Formula	Space group	Case	Functional	Result
monoclinic MgCd2ZnO4	Cm, no. 8	-2.25% uniaxial strain along [100]	PBEsol	unit cell dimension a 12.36 angstrom; unit cell dimension b 3.418 angstrom; unit cell dimension c 5.826 angstrom; ρ 5.689 g/cm^3; mean nearest-neighbor separation 2.015 angstrom; d_min(Mg–first shell) 1.944 angstrom
IrPtAl2	P4/mmm	+2% biaxial strain in the (001) plane	PBE	lowest optical phonon frequency at Γ (imaginary shown as negative) 54.43 1/cm